Computed values

| Compound | Symmetry | Method | Result |
|---|---|---|---|
| Y3BC3 | P4/mmm | DFT-r2SCAN | nearest-neighbour B–C distance 1.46 Å; nearest-neighbour Y–C distance 2.35 Å |
| Fr2PtSe2 | Immm | r2SCAN+rVV10 | nearest-neighbour Pt–Se distance 2.50 Å; nearest-neighbour Fr–Se distance 3.68 Å |
| TiPdBi | I4/mmm | DFT-r2SCAN | nearest-neighbour Ti–Pd distance 2.76 Å; nearest-neighbour Pd–Bi distance 2.96 Å |
| Ba2Zn2As2O | P63/mmc | DFT-r2SCAN | nearest-neighbour Zn–O distance 2.07 Å; nearest-neighbour Ba–O distance 2.54 Å; nearest-neighbour Zn–As distance 2.61 Å; nearest-neighbour Ba–As distance 3.34 Å |
| ZrCuIn | P63mc | DFT-r2SCAN | nearest-neighbour Cu–In distance 2.62 Å; nearest-neighbour Zr–Cu distance 2.80 Å |
| EuCr(PO4)2 | C2/c | r2SCAN+U | nearest-neighbour P–O distance 1.51 Å; nearest-neighbour Cr–O distance 1.89 Å; nearest-neighbour Eu–O distance 2.45 Å |
| Pb4MgTi2WO12 | I4/mmm | DFT-r2SCAN | nearest-neighbour Ti–O distance 1.81 Å; nearest-neighbour W–O distance 1.90 Å; nearest-neighbour Mg–O distance 2.05 Å; nearest-neighbour Pb–O distance 2.78 Å |
| C18H28FeN14O2Se2 | P-1 | r2SCAN+rVV10 | nearest-neighbour O–H distance 0.97 Å; nearest-neighbour C–H distance 1.08 Å; nearest-neighbour C–N distance 1.17 Å; nearest-neighbour C–Se distance 1.78 Å; nearest-neighbour Fe–N distance 1.89 Å |
| C12H6N2O4Pb | Pmn21 | r2SCAN+rVV10 | nearest-neighbour C–H distance 1.08 Å; nearest-neighbour C–O distance 1.24 Å; nearest-neighbour C–N distance 1.33 Å; shortest C–C distance 1.38 Å; nearest-neighbour Pb–O distance 2.51 Å |
| CaRu4Ge6 | I-42m | DFT-r2SCAN | nearest-neighbour Ru–Ge distance 2.37 Å; nearest-neighbour Ca–Ru distance 3.13 Å |
| MnZr2TiS6 | R3 | DFT-r2SCAN | nearest-neighbour Mn–S distance 2.50 Å; nearest-neighbour Ti–S distance 2.51 Å; nearest-neighbour Zr–S distance 2.56 Å |
| Rb2NpNbO6 | Fm-3m | DFT-r2SCAN | nearest-neighbour Nb–O distance 2.01 Å; nearest-neighbour Np–O distance 2.16 Å; nearest-neighbour Rb–O distance 2.95 Å |
| LiBa2AlGe2 | Ibam | DFT-r2SCAN | nearest-neighbour Al–Ge distance 2.66 Å; nearest-neighbour Li–Ge distance 2.80 Å; nearest-neighbour Li–Ba distance 3.34 Å |
| K2RhCl2F4 | I4/mmm | DFT-r2SCAN | nearest-neighbour Rh–F distance 1.91 Å; nearest-neighbour Rh–Cl distance 2.33 Å; nearest-neighbour K–F distance 3.13 Å |
| Ca2Au2Ga | C2/m | DFT-r2SCAN | nearest-neighbour Au–Ga distance 2.57 Å; nearest-neighbour Ca–Au distance 3.10 Å |
| KAgZnBr4 | P21/m | r2SCAN+rVV10 | nearest-neighbour Zn–Br distance 2.38 Å; nearest-neighbour Ag–Br distance 2.67 Å; nearest-neighbour K–Br distance 3.26 Å |